At the DFT-PBEsol level, ordered Sc0.8In0.2N (space group #12) ([010] axis strained uniaxially by -1%) shows an electron effective mass of 0.39 m0. According to optB88-vdW, ordered Sn0.4Si0.6C (space group #160) has a density of states within about 0.2 eV of the Fermi energy of 0.148 states/eV per atom. At the DFT-PBEsol level, ZrPbO3 (space group #99) (remark: without LO-TO splitting) shows an ω_max(Γ) of 554 cm⁻¹. At the SevenNet-l3i5 (machine-learned potential) level, CdP4 (space group #14) shows a compression modulus of 56 GPa.